Computed values

r2SCAN+D4 predicts that SbOF3 (space group P-1, no. 2) has a magnetization M of 0.00 μB per atom. r2SCAN predicts that RhSb2 (space group P21/c, no. 14) has a calculated density of 8.65 g/cm^3, a formation energy with respect to competing phases of -35 meV/atom and a cohesive energy of the solid of 4.01 eV per atom. In experiments on it, the density is 9 g/cm³ (X-ray density). r2SCAN gives TiSi (space group Cmmm, no. 65) a magnetization M of 0.00 μB per atom. r2SCAN gives ZrZn2 (space group P63/mmc, no. 194) a formation enthalpy of -0.36 eV per atom. Measurements on ZrZn2 (Fd-3m) find a formation enthalpy of -148 kJ/mol, or -0.512 eV/atom (298 K). r2SCAN gives BeB2 (space group P63mc, no. 186) a bulk modulus B of 171 GPa. When BeB2 (phase not stated) is measured, the bulk modulus is 163 GPa (ceramic, contains small amount of Be2B, density 2.25 g/cm3). PBE predicts that Pb2ZrTiO6 (space group P4mm, no. 99) has a theoretical energy band gap of 1.86 eV. r2SCAN+rVV10 gives Ag2MnSnSe4 (space group Pmn21, no. 31) a magnetization M of 0.00 μB per atom. r2SCAN predicts that Co4BP3 (space group Pm) has an atomic volume of 10.4 Å³/atom. r2SCAN gives FeNiBe2 (space group P4/mmm, no. 123) a maximum local magnetic moment of 2.37 Bohr magnetons, a magnetization of 0.68 T, an abs(P(EF)) of 39 % and a ferromagnetic stabilization energy relative to the lowest competing magnetic order of 35 meV per magnetic atom. r2SCAN predicts that KTlCuFeS3 (space group P2/c) has a maximum local magnetic moment of 3.14 Bohr magnetons, a magnetization of 0.00 T and a ferromagnetic stabilization energy relative to the lowest competing magnetic order of -557 meV per magnetic atom. r2SCAN predicts that La2Hf3N6 (space group I4/mmm, no. 139) has a magnetization M of 0.00 μB per atom. r2SCAN predicts that CaIrSb (space group P-62m) has an atomic volume of 21.2 Å³/atom. r2SCAN+rVV10 gives CsSnCl3 (space group R3m, no. 160) a formation enthalpy of -1.70 eV per atom. PBE predicts that Nd2FeOs3B4 (space group C2) (remark: 4f moments left out) has a maximum local magnetic moment of 0.31 Bohr magnetons, a magnetization of 0.02 T, an abs(P(EF)) of 22 % and a ferromagnetic stabilization energy relative to the lowest competing magnetic order of 0.0 meV per magnetic atom. r2SCAN+rVV10 predicts that LaPdSb (space group P63/mmc, no. 194) has a theoretical energy band gap of 0.00 eV. PBE predicts that NiFe2O2F4 (space group C2/m, no. 12) has a theoretical energy band gap of 0.54 eV. PBE predicts that Cs2LiVS4 (space group Fddd, no. 70) has a calculated density of 2.94 g/cm^3, a formation energy with respect to competing phases of 21 meV/atom and a cohesive energy of the solid of 3.80 eV per atom. r2SCAN predicts that Li4Mo3O11 (space group C2, no. 5) has a calculated density of 3.00 g/cm^3, a formation energy with respect to competing phases of 46 meV/atom and a cohesive energy of the solid of 5.25 eV per atom. r2SCAN gives Li4InF7 (space group F-43m, no. 216) an atomic volume of 12.7 Å³/atom. PBE predicts that Cs3RbAu4 (space group Pm-3m, no. 221) has a formation energy with respect to competing phases of 28 meV/atom. r2SCAN predicts that β-MoGe2 has a magnetization M of 0.00 μB per atom. HSE06 gives FeTcO3 (space group Pna21, no. 33) a magnetization M of 0.00 μB per atom. r2SCAN+U predicts that AlWO4 (space group C2/m, no. 12) has a calculated density of 7.67 g/cm^3 and a formation energy with respect to competing phases of -22 meV/atom. Measurements on it find a density of 7.69 g/cm³ (single crystal). r2SCAN+U gives MgCdFe4O8 (space group F-43m, no. 216) a calculated density of 5.08 g/cm^3 and a formation energy with respect to competing phases of 37 meV/atom.